Simulation summary

## scandium orthoniobate (ScNbO4) in C2/c, No. 15
SevenNet-0 (machine-learned potential) results
formation energy per atom: -3.01 eV per atom

## RbTlCu2H4 in F-43m
LDA results
formation energy per atom: -0.03 eV per atom

## ordered SnZnTe0.75Se1.25 in Cm, No. 8
rev-vdW-DF2 results
formation energy per atom: -0.36 eV per atom

## ZrTi2NbN4 in R3m, No. 160
r²SCAN results
formation energy per atom: -1.75 eV per atom

## Fe2NiRhGe8 in Immm, No. 71
r²SCAN results
formation energy per atom: 0.05 eV per atom

## ordered Cd0.2Mg0.8Se0.2Te0.8 in Imm2, No. 44
SevenNet-l3i5 (machine-learned potential) results
formation energy per atom: -0.84 eV per atom

## magnesium carbodiimide (MgCN2) in C2/m, No. 12
rev-vdW-DF2 results
formation energy per atom: -0.74 eV per atom
experiment: MgCN2 (R-3m): formation enthalpy -61 kcal/mol (298 K)

## TaNb2ReS8 in P-6m2
HSE06+D3(BJ) results
remark: doubtful: it includes the strain energy of another functional's geometry
formation energy per atom: -1.03 eV per atom

## MgCuZn2O4 in I-42m
GGA-PBEsol results
formation energy per atom: -1.44 eV per atom

## WRhCoCu in F-43m, No. 216
LDA results
remark: doubtful: it includes the strain energy of another functional's geometry
formation energy per atom: 0.07 eV per atom

## UGa3 in Pm-3m
GGA-PBEsol results
formation energy per atom: -0.22 eV per atom
experiment: formation enthalpy -102 kJ/mol (Cu3Au type, 298 K, dynamic differential calorimetry)

## TaMoSi2 in R-3m, No. 166
PET-MAD-S 1.6 (machine-learned potential) results
formation energy per atom: 0.11 eV per atom